Mg2 N3 Ta1 (space group C2/c) by DD-RSH-CAM → calculated minimum direct energy gap 3.887 eV
Al2 Hf1 Ti2 Zn2 (space group C2/m), +1.5% biaxial strain parallel to (001) by HSE06 → electronic density of states near the Fermi level (within about 0.4 eV) 0.517 states/eV per atom, E(ε) − E(0) 5.230 meV/atom, ⟨σ∥⟩ (tension positive) 3.346 GPa
Cu2 In1 Sn1 (space group Pmmn), orthorhombic Pmmn starting cell by PET-OMat-S (machine-learned potential) → E_form 0.00 eV per atom
In1 Ir1 Y1 (space group C2/m), with the lattice vectors of YCoIn by PBEsol → B0 115 GPa